DFT results

| crystal | symmetry | method | enthalpy of formation [eV/atom] |
|---|---|---|---|
| AgAu5Zn6 | Immm | r²SCAN | -0.20 |
| NbWMo4 | C2/m | r²SCAN | -0.07 |
| Ba2Ni5Ge3 | Ibam | r²SCAN | -0.29 |
| CeNp3O8 | Cmmm | r2SCAN+U | -3.69 |
| Na3ThPa2Te6 | P-1 | r2SCAN+rVV10 | -1.14 |
| Pd3Cu3In2 | Pmmm | r²SCAN | -0.31 |
| MgAu4Zn2In | R-3m | r²SCAN | -0.29 |
| Sc6C2ON2 | C2/m | r²SCAN | -1.72 |